CaAcPH2 [Cmcm] was studied in HSE, where its computed band gap equals 1.29 eV.

Within r²SCAN, the 119Sn Mössbauer parameters of Ag3Sn [I4/mmm] is found to have a Sn IS vs. CaSnO3 or SnO2 of 2.11 mm/s and a tin quadrupole splitting Δ of -0.02 mm/s.

Within r2SCAN+rVV10 shifted to the HSE06 gap, C2H2CdClN3 [C2/c] is found to have a n(0) of 1.80, a high-frequency dielectric constant of 3.25, a refractive index at 589 nm of 1.83, a birefringence Δn at long wavelengths of 0.035, a birefringence at 589 nm of 0.035 and a reciprocal dispersive power of 36.

Zn4TeSe3 [R3m] was studied in r2SCAN+rVV10 shifted to the HSE06 gap, where its computed absorption onset relative to the band gap equals 0.68 eV, its lowest photon energy with direct absorption coefficient α_dir ≥ 10 μm⁻¹ equals 3.58 eV, its 589 nm absorption coefficient due to k-conserving transitions equals 0.69 per μm and its ideal solar cell efficiency η (thickness L = 0.5 μm, direct absorption) equals 18.7 %.

Within r²SCAN, Ca2MoN4Zn [Pmn21] is found to have an effective electron mass in the a direction of 1.3 m_e, an effective mass of electrons along the crystallographic c axis of 3.7 m_e and an electron effective mass m_e* along the b direction of 3.7 m_e.

K2LiP2Sc [Ibam] was studied in r2SCAN+rVV10, where its mean K Bader volume equals 23.1 Å^3, its mean Li Bader volume equals 4.0 Å^3, its mean Sc Bader volume equals 12.0 Å^3 and its mean P Bader volume equals 44.2 Å^3.

Within HSE, Ni7PdRh2 [P-1] is found to have a computed band gap of 0.00 eV.

Ba3In4La [P4/mmm] was studied in r²SCAN, where its total magnetic moment per atom equals 0.00 μB per atom.